Compound & Symmetry & Theory & Result \\
\hline
Rb2SnCl4I2 & #139 & OFR2 & R(589 nm) 13.14 %; n(589 nm) 2.126; 589 nm extinction coefficient 0.135; n(193 nm) 2.034; 193 nm extinction coefficient 0.929 \\
CsRb3Na2Li2Te4 & #42 & PET-OMat-S (machine-learned potential) & minimum optical phonon frequency ω_min at the Γ point (imaginary modes negative) 42.61 cm^-1 \\